First-principles data

HSE06 on r2SCAN geometries predicts that a Zn atom (neighbours O at 1.88, 1.89, 2.03 and 2.04 Å; nearest metal In at 2.79 Å; 4.38 Å from the defect) at an O vacancy (charge +1; the missing O was bonded to 1 In, 2 Ga and 1 Zn; nearest metals Ga at 1.8 Å, Ga at 1.9 Å, In at 2.7 Å, Zn at 2.9 Å and Zn at 3.7 Å) in low-density a-InGaZnO4 model with ρ = 5.24 g·cm⁻³ (remark: not checked against measurements; a learned potential made the glass; the isotropic part lacks core polarization; this form is never the stable one in HSE06) has an isotropic part of the ⁶⁷Zn hyperfine interaction of 9.5 MHz, a smallest-magnitude ⁶⁷Zn A-tensor principal component of 9.0 MHz, a principal ⁶⁷Zn HFCC (middle in magnitude) of 9.1 MHz and a largest-magnitude ⁶⁷Zn A-tensor principal component of 10.4 MHz.

LAK on r2SCAN geometries predicts that a Zn atom (neighbours O at 1.93, 1.94 and 2.04 Å; nearest metal Zn at 2.71 Å; 1.97 Å from the defect) at an O vacancy (charge +1; the missing O was bonded to 4 Zn; nearest metals Zn at 1.8 Å, Zn at 2.0 Å, Zn at 2.2 Å, Zn at 2.7 Å and Zn at 3.6 Å) in amorphous ternary oxide containing gallium and zinc in a mole ratio of 1 to 5 (remark: not checked against measurements; a learned potential made the glass; the isotropic part lacks core polarization; this form is never the stable one in HSE06) has an isotropic part of the ⁶⁷Zn hyperfine interaction of 177 MHz, a smallest-magnitude ⁶⁷Zn A-tensor principal component of 165 MHz, a principal ⁶⁷Zn HFCC (middle in magnitude) of 168 MHz and a largest-magnitude ⁶⁷Zn A-tensor principal component of 197 MHz.